At the PET-OMAD-S (machine-learned potential) level, Ti5W4 (I4/mmm) (remark: without LO-TO splitting) shows a top optical phonon of 258 cm⁻¹.
According to DFT-PBEsol, Co3Ni2 (P4/mmm) (remark: without LO-TO splitting) has a top optical phonon of 284 cm⁻¹.
According to DFT-PBEsol, AgAl6NiRh4 (C2/m) (remark: without LO-TO splitting) has a top optical phonon of 358 cm⁻¹.
According to DFT-r2SCAN, Ag2Cu2EuGe4Na (C222) (remark: without LO-TO splitting) has a top optical phonon of 241 cm⁻¹.
According to DFT-PBEsol, TaPtGe (P21/m) (remark: without LO-TO splitting) has a top optical phonon of 246 cm⁻¹.
According to r2SCAN+D3(BJ), CdI2-type HfTe2 (remark: without LO-TO splitting) has a top optical phonon of 182 cm⁻¹.
According to BEEF-vdW, CaMg6Lu (P-6m2) (remark: without LO-TO splitting) has a top optical phonon of 235 cm⁻¹.
According to GFN1-xTB (tight binding), Si2GeSn (Pmm2) (+3% biaxial strain in the (001) plane) (remark: without LO-TO splitting) has a top optical phonon of 432 cm⁻¹.
According to DFT (LDA), AlCuRu2 (P4/mmm) (remark: without LO-TO splitting) has a top optical phonon of 366 cm⁻¹.
At the PET-MAD-S 1.6 (machine-learned potential) level, Au6InSb (Pmm2) (remark: doubtful: it relaxed to a cell whose proportions differ from the given one's by over 8%; without LO-TO splitting) shows a top optical phonon of 132 cm⁻¹.
According to PET-OMAD-S (machine-learned potential), Y2Cu4Sb5 (I4/mmm) (remark: without LO-TO splitting) has a top optical phonon of 198 cm⁻¹.
At the DFT-HSE06 level, Au2CoIn2 (P3m1) (remark: doubtful; without LO-TO splitting) shows a top optical phonon of 185 cm⁻¹.
According to DFT-r2SCAN, GaPdSr (P-62m) (remark: without LO-TO splitting) has a top optical phonon of 168 cm⁻¹.
At the rVV10 level, C7H5AtO2 (P2_1) (remark: without LO-TO splitting) shows a top optical phonon of 3104 cm⁻¹.
At the CHGNet 0.3.0 (machine-learned potential) level, SrCoNi3O8 (R-3m) (remark: without LO-TO splitting) shows a top optical phonon of 574 cm⁻¹.
At the PET-OMat-S (machine-learned potential) level, Co3CuPt3 (Cm) (remark: without LO-TO splitting) shows a top optical phonon of 230 cm⁻¹.